DFT results

When lanthanum aluminum oxide [P63/mmc] is calculated with r2SCAN+D3(BJ), the formation enthalpy is -3.4 eV atom⁻¹. When La2Al2O6 (R-3c) is measured, the formation enthalpy is -3588 kJ/mol (298 K).

We ran PET-OMat-S (machine-learned potential) on Ti3Nb [Amm2] (remark: doubtful: it relaxed to a cell whose proportions differ from the given one's by over 8%) and found that its formation enthalpy is 0.0 eV atom⁻¹.

When W2Nb [Cmmm] is calculated with HSE06 (remark: doubtful: it includes the strain energy of another functional's geometry), the formation enthalpy is -0.1 eV atom⁻¹.

When Sr2AuAs [Fm-3m] is calculated with r2SCAN, the formation enthalpy is -1.1 eV atom⁻¹.

When CaHf2Ir2 [I4/mmm] is calculated with LDA, the formation enthalpy is -0.7 eV atom⁻¹.

When As2S2Te [R3m] is calculated with RPA@r2SCAN, the formation enthalpy is -0.1 eV atom⁻¹.

We ran vdW-DF on Pb2SnZnSe4 [Pm] and found that its formation enthalpy is -0.5 eV atom⁻¹.

When LaGaF6 [Fm-3m] is calculated with PBEsol, the formation enthalpy is -3.4 eV atom⁻¹.

We ran HSE06 on CuAu2Zn [P4/mmm] and found that its formation enthalpy is -0.2 eV atom⁻¹.

We ran SCAN on In3B3As4Sb2 [P3m1] (remark: doubtful: it includes the strain energy of another functional's geometry) and found that its formation enthalpy is 0.3 eV atom⁻¹.

When Ba2VO4 [I4/mmm] is calculated with r2SCAN+rVV10, the formation enthalpy is -3.0 eV atom⁻¹.

When Hf2ZrTiSe8 [C2/m] is calculated with vdW-DF-C09 (remark: doubtful: it includes the strain energy of another functional's geometry), the formation enthalpy is -1.3 eV atom⁻¹.

When TiTa [P4/mmm] is calculated with r2SCAN-L, the formation enthalpy is 0.1 eV atom⁻¹.

We ran PBEsol on TiSi3C4 [Amm2] and found that its formation enthalpy is -0.1 eV atom⁻¹.

When SrPdP [P63/mmc] is calculated with HSE06 (remark: doubtful: it includes the strain energy of another functional's geometry), the formation enthalpy is -1.1 eV atom⁻¹.

We ran PET-OMAD-S (machine-learned potential) on Ti2CuB2 [Cmmm] and found that its formation enthalpy is -0.7 eV atom⁻¹.

We ran HSE06 on Mg2CoZn3 [R-3m] and found that its formation enthalpy is 0.0 eV atom⁻¹.

We ran MACE-MPA-0 (machine-learned potential) on AgZr2Sn [I4/mmm] and found that its formation enthalpy is -0.3 eV atom⁻¹.

When MgHg3S2Te2 [R3m] is calculated with PBEsol, the formation enthalpy is -0.4 eV atom⁻¹.

When Ti2S3Se [C2/m] is calculated with rVV10, the formation enthalpy is -1.4 eV atom⁻¹.

When Ca2FeO3 [Immm] is calculated with BEEF-vdW (remark: not the ground state), the formation enthalpy is -2.3 eV atom⁻¹.

When TaWMo2As4 [Amm2] is calculated with HSE06 (remark: doubtful: it includes the strain energy of another functional's geometry), the formation enthalpy is -0.3 eV atom⁻¹.

When BaAg2InSn [Imm2] is calculated with PET-OMat-S (machine-learned potential), the formation enthalpy is -0.3 eV atom⁻¹.

When Al2Sc3N5 [C2/m] is calculated with PET-MAD-S 1.6 (machine-learned potential), the formation enthalpy is -1.8 eV atom⁻¹.

When Mn8N [Fm-3m] is calculated with optB86b-vdW (remark: doubtful: it includes the strain energy of another functional's geometry), the formation enthalpy is 0.4 eV atom⁻¹.

We ran r2SCAN on LaNi3Cu2 [P6/mmm] and found that its formation enthalpy is -0.2 eV atom⁻¹. When it is measured, the formation enthalpy is -128.3 kJ/mol (298 K).

We ran r2SCAN+D3(BJ)-ATM on Cs2KAc3Te6 [C2/m] (remark: doubtful: it includes the strain energy of another functional's geometry) and found that its formation enthalpy is -1.8 eV atom⁻¹.

We ran PET-MAD-S 1.6+D3(BJ) (machine-learned potential) on BaYS2F [P4/mmm] and found that its formation enthalpy is -3.1 eV atom⁻¹.

When Sn5Ge2Si3 [Imm2] is calculated with WC (remark: doubtful: it includes the strain energy of another functional's geometry), the formation enthalpy is 0.1 eV atom⁻¹.

When Ga4AlN4As [R3m] is calculated with PET-OMAD-S (machine-learned potential), the formation enthalpy is -0.5 eV atom⁻¹.

We ran TM on SrInAlTe4 [P4/nbm] (remark: doubtful: it includes the strain energy of another functional's geometry) and found that its formation enthalpy is -0.8 eV atom⁻¹.

We ran rev-vdW-DF2 on LiTlS [P4/nmm] and found that its formation enthalpy is -0.9 eV atom⁻¹.